Simulation summary

Calculations on YNi2B2C (I4/mmm) (+1.2% biaxial strain in the (100) plane) with LDA yield a density of electronic states g(E) within roughly 0.2 eV on either side of the Fermi level of 0.517 states/eV per atom.
With GGA-PBEsol, we obtain for TaAu (Cmme) (at 5 GPa) a density of electronic states g(E) within roughly 0.2 eV on either side of the Fermi level of 0.688 states/eV per atom and an average Fermi velocity of 4.904 10⁵ m/s.
Calculations on AgPd$_2$Zn$_6$ (P-62m) with rev-vdW-DF2 yield a density of electronic states g(E) within roughly 0.2 eV on either side of the Fermi level of 0.289 states/eV per atom.
With GGA-PBEsol, we obtain for CLaNi$_2$Sb (Cmcm) a density of electronic states g(E) within roughly 0.2 eV on either side of the Fermi level of 0.756 states/eV per atom, a Voigt–Reuss–Hill shear modulus of 49.49 GPa, an isotropic Young's modulus in the Voigt–Reuss–Hill (VRH) scheme of 129.9 GPa, a polycrystalline Poisson's ratio ν (Hill average) of 0.312, a v$_L$ (polycrystal) of 4.790 km/s and a v$_t$ (polycrystal) of 2.504 km/s.
Calculations on NiRhScZn (F-43m) with BLYP (remark: doubtful: the average over energy may be far from the value at the Fermi level itself, and can even change the other way) yield a density of electronic states g(E) within roughly 0.2 eV on either side of the Fermi level of 0.583 states/eV per atom.
With vdW-DF3-opt2, we obtain for AgAuZr$_2$ (P4/mmm) (fixed Zr$_2$AuZn cell) a density of electronic states g(E) within roughly 0.2 eV on either side of the Fermi level of 1.057 states/eV per atom and an average Fermi velocity of 4.368 10⁵ m/s.
With HSE, we obtain for As$_2$Cu$_2$Hf (P-3m1) a density of electronic states g(E) within roughly 0.2 eV on either side of the Fermi level of 0.097 states/eV per atom, a Voigt–Reuss–Hill shear modulus of 53.83 GPa, an isotropic Young's modulus in the Voigt–Reuss–Hill (VRH) scheme of 139.4 GPa, an elastic tensor component C$_{11}$ of 198.1 GPa, an elastic tensor component C$_{12}$ of 77.16 GPa and an elastic tensor component C$_{13}$ of 71.95 GPa.
With GGA-PBEsol, we obtain for AuGeLa (P-6m2) a density of electronic states g(E) within roughly 0.2 eV on either side of the Fermi level of 0.703 states/eV per atom, an average Fermi velocity of 3.171 10⁵ m/s, a direction-averaged Drude plasma frequency of 3.246 eV, an intraband plasma frequency ω$_p$ (E ∥ ab) of 3.104 eV, an unscreened plasma frequency along c of 3.513 eV and a product of resistivity and electron mean free path, averaged over directions of 18.71 10⁻¹⁶ Ω m².
With PBEsol+SOC, we obtain for CuNbRh$_2$ (P4/mmm) a density of electronic states g(E) within roughly 0.2 eV on either side of the Fermi level of 0.245 states/eV per atom.
With r²SCAN+rVV10, we obtain for CuOSc$_2$ (R3m) (+3% biaxial strain in (0001), no Poisson relaxation) a density of electronic states g(E) within roughly 0.2 eV on either side of the Fermi level of 0.674 states/eV per atom, an average Fermi velocity of 2.315 10⁵ m/s, a strain energy per atom of 20.76 meV atom⁻¹ and a direction-averaged in-plane stress σ$_{ip}$ (positive for tension) of 7.162 GPa.
With optB86b-vdW, we obtain for Cl$_5$Fr$_2$OW (I4mm) (under biaxial strain of +3% in the (001) plane) (remark: doubtful: the average over energy may be far from the value at the Fermi level itself, and can even change the other way) a density of electronic states g(E) within roughly 0.2 eV on either side of the Fermi level of 0.548 states/eV per atom.
With TPSS, we obtain for hcp Ag (P6$_3$/mmc) (+2% biaxial strain in (11-20), no Poisson relaxation) a density of electronic states g(E) within roughly 0.2 eV on either side of the Fermi level of 0.283 states/eV per atom and an average Fermi velocity of 13.62 10⁵ m/s.
Calculations on CGeSi$_2$ (Pmm2) (uniaxial strain ε = -0.75% along [010]) with r²SCAN yield a density of electronic states g(E) within roughly 0.2 eV on either side of the Fermi level of 0.060 states/eV per atom, a strain energy per atom of 0.537 meV atom⁻¹ and a uniaxial stress σ (positive in tension) of -1.569 GPa.
Calculations on La2B (R-3m) with optB86b-vdW+U+SOC yield a density of electronic states g(E) within roughly 0.2 eV on either side of the Fermi level of 1.055 states/eV per atom.
With WC+SOC, we obtain for In$_2$LaPd$_4$ (I4/mmm) a density of electronic states g(E) within roughly 0.2 eV on either side of the Fermi level of 0.471 states/eV per atom.
With HSE06+D3(BJ), we obtain for As$_2$Te$_5$ (C2/m) a density of electronic states g(E) within roughly 0.2 eV on either side of the Fermi level of 0.038 states/eV per atom.